First-principles data

## CsIMoO6 (space group Pna21)
DFT (r2SCAN) results
elastic stiffness constant C44: 21.9 GPa
elastic stiffness constant C55: 18.1 GPa
elastic stiffness constant C66: 13.3 GPa

## ReCO4N3H6 (space group P-1)
r2SCAN+rVV10 results
elastic stiffness constant C45: 2.8 GPa
elastic stiffness constant C46: 0.3 GPa
elastic stiffness constant C56: 1.8 GPa

## CoIr3La2Si4 (space group P-4m2)
DFT (r2SCAN) results
elastic stiffness constant C11: 278 GPa
elastic stiffness constant C12: 96.8 GPa
elastic stiffness constant C13: 92.3 GPa
elastic stiffness constant C33: 180 GPa
elastic stiffness constant C44: 108 GPa
elastic stiffness constant C66: 103 GPa

## C13H12N4O (space group P21)
r2SCAN+rVV10 results
elastic stiffness constant C44: 6.0 GPa
elastic stiffness constant C55: 3.7 GPa
elastic stiffness constant C66: 6.8 GPa
elastic stiffness constant C15: -0.4 GPa
elastic stiffness constant C25: 2.2 GPa
elastic stiffness constant C35: -0.4 GPa

## Na2S3U (space group C2/m)
DFT (r2SCAN) results
elastic stiffness constant C46: 3.7 GPa

## ScHf2Ru4Al (space group R-3m)
DFT (r2SCAN) results
elastic stiffness constant C11: 302 GPa
elastic stiffness constant C12: 131 GPa
elastic stiffness constant C13: 150 GPa
elastic stiffness constant C33: 284 GPa
elastic stiffness constant C44: 99.5 GPa
elastic stiffness constant C14: 19.1 GPa

## HfPdSb (space group Pnma)
DFT (r2SCAN) results
elastic stiffness constant C11: 174 GPa
elastic stiffness constant C12: 128 GPa
elastic stiffness constant C13: 104 GPa
elastic stiffness constant C22: 176 GPa
elastic stiffness constant C23: 126 GPa
elastic stiffness constant C33: 212 GPa

## Mg2RhTe (space group Cmcm)
DFT (r2SCAN) results
elastic stiffness constant C11: 128 GPa
elastic stiffness constant C12: 39.5 GPa
elastic stiffness constant C13: 32.7 GPa
elastic stiffness constant C22: 120 GPa
elastic stiffness constant C23: 41.1 GPa
elastic stiffness constant C33: 145 GPa

## Ba3Pd4Sb4 (space group Pmmm)
r2SCAN+rVV10 results
elastic stiffness constant C11: 87.8 GPa
elastic stiffness constant C12: 38.5 GPa
elastic stiffness constant C13: 39.4 GPa
elastic stiffness constant C22: 117 GPa
elastic stiffness constant C23: 67.9 GPa
elastic stiffness constant C33: 123 GPa

## NbPd8Al2 (space group C2/m)
DFT (r2SCAN) results
elastic stiffness constant C11: 267 GPa
elastic stiffness constant C12: 148 GPa
elastic stiffness constant C13: 111 GPa
elastic stiffness constant C22: 250 GPa
elastic stiffness constant C23: 153 GPa
elastic stiffness constant C33: 301 GPa

## S4SnTi (space group C2/m)
r2SCAN+rVV10 results
elastic stiffness constant C44: 35.4 GPa
elastic stiffness constant C55: 23.8 GPa
elastic stiffness constant C66: 18.2 GPa
elastic stiffness constant C15: -7.3 GPa
elastic stiffness constant C25: -10.2 GPa
elastic stiffness constant C35: -30.1 GPa

## Ca3PdZn8 (space group R-3m)
DFT (r2SCAN) results
elastic stiffness constant C11: 102 GPa
elastic stiffness constant C12: 48.6 GPa
elastic stiffness constant C13: 45.0 GPa
elastic stiffness constant C33: 141 GPa
elastic stiffness constant C44: 38.4 GPa
elastic stiffness constant C14: 4.5 GPa

## Au3In2Sb2 (space group C2/m)
DFT (r2SCAN) results
elastic stiffness constant C46: 10.1 GPa

## BaGaIrZn2 (space group P4/mmm)
DFT (r2SCAN) results
elastic stiffness constant C11: 208 GPa
elastic stiffness constant C12: 11.5 GPa
elastic stiffness constant C13: 10.6 GPa
elastic stiffness constant C33: 254 GPa
elastic stiffness constant C44: 14.1 GPa
elastic stiffness constant C66: 17.4 GPa

## C18H10FeN6Ni (space group Pnnm)
r2SCAN+rVV10 results
elastic stiffness constant C44: 2.1 GPa
elastic stiffness constant C55: 56.4 GPa
elastic stiffness constant C66: 2.8 GPa

## Pt2RhRu (space group P4mm)
DFT (r2SCAN) results
elastic stiffness constant C11: 535 GPa
elastic stiffness constant C12: 140 GPa
elastic stiffness constant C13: 206 GPa
elastic stiffness constant C33: 428 GPa
elastic stiffness constant C44: 129 GPa
elastic stiffness constant C66: 114 GPa